nitrogen monoxide (P21/c, no. 14) by rev-vdW-DF2 -> electron effective mass m* 2.90 m0
HgAgSI (Pmma, no. 51), (001)-plane biaxial strain: +2.4%, cell clamped out of plane by r²SCAN -> electron effective mass m* 0.27 m0